| Compound | Case | Theory | Remark | q(Si) of the kicked atom (Bader partitioning, before recoil) [e] | avg. Bader charge (bonded Ge neighbors, pre-kick) [e] | avg. Bader charge (bonded Si neighbors, pre-kick) [e] |
|---|---|---|---|---|---|---|
| Si₀.₅Ge₀.₅(100)-(2×1) with one H on each dimer atom, then O added at 3.3 per nm² | recoil ejection of SiHO from the surface, kick along the outward normal to the group SiHO as a whole with ligands that it shared with its neighbours, which has 1 Si-Ge, 1 Si-O and 1 O-Si bonds to the surface and whose Si lies 1.36 Å below the highest atom, 1.22 nm² cell at 0 K | DFT-r2SCAN | Bader's method divides the host's own bonds unreliably | 2.39 | 0.06 | 2.57 |